Calculated properties

PET-OMAD-S (machine-learned potential) gives LaSc2Ga2 (space group I4/mmm) (remark: without LO-TO splitting) a highest phonon wavenumber at q = 0 (without LO–TO splitting) of 209 1/cm.
EAM (force field) gives TaW4Mo5 (space group P4/mmm) (remark: without LO-TO splitting) a highest phonon wavenumber at q = 0 (without LO–TO splitting) of 240 1/cm.
DFT (PBEsol) predicts that ScSnO₂ (space group R-3m, no. 166) (remark: without LO-TO splitting) has a highest phonon wavenumber at q = 0 (without LO–TO splitting) of 574 1/cm.
DFT (PBEsol) gives Mg₅Pt₂ (space group C2/c, no. 15) (remark: without LO-TO splitting) a highest phonon wavenumber at q = 0 (without LO–TO splitting) of 337 1/cm.
DFT (PBEsol) gives HfPd₂Cu (space group Pmmn, no. 59) (remark: without LO-TO splitting) a highest phonon wavenumber at q = 0 (without LO–TO splitting) of 214 1/cm.
MACE-MPA-0 (machine-learned potential) gives B₅P₂AsSb₂ (space group R3m, no. 160) (remark: without LO-TO splitting) a highest phonon wavenumber at q = 0 (without LO–TO splitting) of 559 1/cm.
SevenNet-0 (machine-learned potential) gives ZrTiNbN3 (space group C2/c) (remark: without LO-TO splitting) a highest phonon wavenumber at q = 0 (without LO–TO splitting) of 524 1/cm.
MACE-MPA-0 (machine-learned potential) gives Sc₂Pd₂Sn (space group R-3m, no. 166) (remark: without LO-TO splitting) a highest phonon wavenumber at q = 0 (without LO–TO splitting) of 217 1/cm.
DFT (PBEsol) gives Ca3PdCu (space group P21/m) (remark: without LO-TO splitting) a highest phonon wavenumber at q = 0 (without LO–TO splitting) of 226 1/cm.
DFT (PBEsol) gives Zr3Al2O (space group P4132) (remark: without LO-TO splitting) a highest phonon wavenumber at q = 0 (without LO–TO splitting) of 461 1/cm.
DFT (PBEsol) gives GaB2P2Sb (space group P3m1) (remark: without LO-TO splitting) a highest phonon wavenumber at q = 0 (without LO–TO splitting) of 725 1/cm.
DFT (PBEsol) gives SrZnBiSb (space group I4/mmm) (remark: without LO-TO splitting) a highest phonon wavenumber at q = 0 (without LO–TO splitting) of 173 1/cm.
EAM (force field) gives Pd₈Au₃ (space group C2/m, no. 12) (remark: without LO-TO splitting) a highest phonon wavenumber at q = 0 (without LO–TO splitting) of 184 1/cm.
DFT (PBEsol) gives ScCo₄Sb₂ (space group P4₂/mnm, no. 136) (remark: without LO-TO splitting) a highest phonon wavenumber at q = 0 (without LO–TO splitting) of 299 1/cm.
PET-OMat-S (machine-learned potential) predicts that BaSn₂Te₃ (space group C2/c, no. 15) (remark: without LO-TO splitting) has a highest phonon wavenumber at q = 0 (without LO–TO splitting) of 124 1/cm.
DFT (PBEsol) predicts that TaNb₂VN₄ (space group P3m1, no. 156) (remark: without LO-TO splitting) has a highest phonon wavenumber at q = 0 (without LO–TO splitting) of 635 1/cm.